Simulation summary

At the DFT-r2SCAN level, tetragonal Th-In compound ThIn in I41/amd, #141 (no spin) shows a density ρ of 9.49 g/cm^3, an E_coh per atom of 4.56 eV atom⁻¹ and a density of states at the Fermi energy of 0.964 per eV per atom. According to DFT-r2SCAN, orthorhombic CsMn4AsS3 in Amm2, #38 has a maximum magnetic moment on an individual atom of 3.91 μB, a volume magnetization μ_0M of 0.00 T and a FM stabilisation energy against the most favourable competing order of -473 meV per magnetic atom.